First-principles data

Compound  Case  Functional  Remark  Result
amorphous SiO2 surface with an OH density of 4.1 nm⁻²  MoO2Cl2 adsorbed on a full inhibitor layer of octylphosphonic acid (bound by OctPO3H2 + OH* → PC8H18O3* + H2O; 4.1 per nm²), in-plane cell area 1.45 nm², pressure of the gas 10 Pa  transition-state theory on r2SCAN+rVV10  not checked against measurements; one patch of a glass that a learned potential made; the slab has a lower form; with estimated vibrations  log10 of the fractional coverage of physisorbed or chemisorbed intact molecules in equilibrium with the gas at 400 °C, not counting reactions -9.4
bare Ru(0001)  reaction Hf(NMe2)4 → Hf(NMe2)3* + NMe2* (Hf(NMe2)4 = tetrakis(dimethylamido)hafnium) at a full inhibitor layer of 1-octanethiol (bound by OctSH → C8H17S* + ½ H2; 5.7 per nm²), less one molecule per cell,, 1.57 nm² cell, gas at 10 Pa  transition-state theory on optB88-vdW//r2SCAN+rVV10  not checked against measurements; from a constrained structure, not a true saddle; the inhibitors move aside, over an unknown barrier; the reference layer relaxed to a lower form; with estimated vibrations  log10(k/s⁻¹) from the adsorbed state at 250 °C -45.0
amorphous HfO2 with 6.7 OH per nm²  reaction [C3H4F3S]* + HfCl4 → Cl* + [C3H4F3S]HfCl3 at a full inhibitor layer of CF3C2H4SH (bound by CF3C2H4SH + OH* → C3H4SF3* + H2O; 3.3 per nm²), 1.19 nm² cell  optB88-vdW//r2SCAN+rVV10  not checked against measurements; in the adsorbed product the ligand only bridges to the surface; one patch of a glass that a learned potential made  reaction energy to the adsorbed products, relative to the separated reactants -1.06 eV
amorphous MoO3 slab with a surface OH density of 4.1 per nm², modeling the native oxide on molybdenum  H2 adsorbed on a full inhibitor layer of acetic acid (bound by AcOH + OH* → C2H3O2* + H2O; 4.1 per nm²), lateral cell area: 1.46 nm²  rev-vdW-DF2//r2SCAN+rVV10  r2SCAN+rVV10 missed its lab check on layers' densities and losses; one patch of a glass that a learned potential made; the reference surface relaxed to a lower form  ΔE_ads for the molecularly adsorbed state (negative = stable) -0.07 eV
bare Cu(111) slab  tetrakis(dimethylamido)hafnium adsorbed on a full inhibitor layer of octylphosphonic acid (bound by OctPO3H2 → PC8H18O3* + ½ H2; 5.4 per nm²), less one molecule per cell,, lateral cell area: 1.48 nm²  r2SCAN+rVV10  not checked against measurements; the reference layer relaxed to a lower form  ΔE_ads for the molecularly adsorbed state (negative = stable) -0.53 eV
native cobalt oxide, modelled as wurtzite CoO(0001) with 5.7 bridging OH/nm²  reaction MoO2Br2 → MoO2Br* + Br* (with one of the surface's O pulled off it and onto the Mo in the product's settled form), lateral cell area: 1.40 nm²  r2SCAN+rVV10  this method missed its lab check on barriers; a lower path may exist; an unconfirmed saddle  transition-state energy referenced to the reactants at infinite separation -2.17 eV
bare W(110) slab  reaction Mo(MeCp)(CO)2(NO) → O* + C8H7MoNO2* (Mo(MeCp)(CO)2(NO) = dicarbonyl(methylcyclopentadienyl)(nitrosyl)molybdenum) at a full inhibitor layer of aniline (bound by aniline → C6H6N* + ½ H2; 2.7 per nm²), less one molecule per cell,, in-plane cell area 1.48 nm², pressure of the gas 10 Pa  transition-state theory on optB88-vdW//r2SCAN+rVV10  not checked against measurements; an upper limit; with estimated vibrations  log10 of the net rate per site in s⁻¹ at 150 °C, ignoring competing reactions 4.2; log10 of the net rate per site in s⁻¹ at 250 °C, ignoring competing reactions 4.2; log10 of the net rate per site in s⁻¹ at 350 °C, ignoring competing reactions 4.1
bare TiN(100)  tris(methylcyclopentadienyl)yttrium adsorbed on a full inhibitor layer of butanethiol (bound by BuSH → C4H9S* + ½ H2; 5.6 per nm²), 1.78 nm² cell  r2SCAN+rVV10  not checked against measurements; its electronic state is in doubt; the reference layer relaxed to a lower form  ΔE_ads for the molecularly adsorbed state (negative = stable) -0.58 eV
bare cubic TaN(100), distorted  reaction [C6H6N]* + Ta(NMe2)5 → NMe2* + [C6H6N]Ta(NMe2)4* (Ta(NMe2)5 = pentakis(dimethylamido)tantalum) at a full inhibitor layer of aniline (bound by aniline → C6H6N* + ½ H2; 3.9 per nm²), less one molecule per cell,, in-plane cell area 1.54 nm², pressure of the gas 10 Pa  transition-state theory on r2SCAN+rVV10  not checked against measurements; from a constrained structure, not a true saddle; its electronic state is in doubt; the final products' energy is unknown; the ideal slab's distortion is peculiar to this cell; with estimated vibrations  log10 of the net rate per site in s⁻¹ at 150 °C, ignoring competing reactions -65.0; log10 of the net rate per site in s⁻¹ at 250 °C, ignoring competing reactions -53.7; log10 of the net rate per site in s⁻¹ at 350 °C, ignoring competing reactions -46.0
bare CoSi2(111), ending in a Si-Co-Si trilayer  reaction [C6H6N]* + Ru(tmm)(CO)3 → [C6H6N]Ru(tmm)(CO)2* + CO (Ru(tmm)(CO)3 = tricarbonyl(trimethylenemethane)ruthenium) at a full inhibitor layer of aniline (bound by aniline → C6H6N* + H*; 3.6 per nm²), 1.10 nm² cell, gas at 10 Pa  transition-state theory on optB88-vdW//r2SCAN+rVV10  not checked against measurements; from a constrained structure, not a true saddle; the final products' energy is unknown; with estimated vibrations  log10 of the net rate per site in s⁻¹ at 150 °C, ignoring competing reactions -56.6; log10 of the net rate per site in s⁻¹ at 250 °C, ignoring competing reactions -46.3; log10 of the net rate per site in s⁻¹ at 350 °C, ignoring competing reactions -39.4
bare Mo(110)  reaction [C6H13S]* + MoO2Cl2 → Cl* + [C6H13S]MoO2Cl* at a full inhibitor layer of hexanethiol (bound by HexSH → C6H13S* + ½ H2; 5.9 per nm²), less one molecule per cell,, 1.54 nm² cell  r2SCAN+rVV10  not checked against measurements; the reference layer relaxed to a lower form; the top may be a constrained point on the way into the layer  transition-state energy referenced to the reactants at infinite separation 0.14 eV
2×1 reconstruction of Si(100) with one OH and one H coadsorbed on each dimer and OH at the same end of every dimer in a row  reaction O-H* + HfCp(NMe2)3 → O-Hf(C5H5)(NMe2)2* + HNMe2 (HfCp(NMe2)3 = (cyclopentadienyl)tris(dimethylamido)hafnium), in-plane cell area 1.18 nm², pressure of the gas 10 Pa  transition-state theory on ωB97M-V//r2SCAN+rVV10  r2SCAN+rVV10 missed its lab check on sticking probabilities  log10(k/s⁻¹) from the adsorbed state at 250 °C 13.0; lg(k_rev/s⁻¹), T = 250 °C 5.5; base-10 logarithm of the reactive sticking coefficient, 250 °C 0.0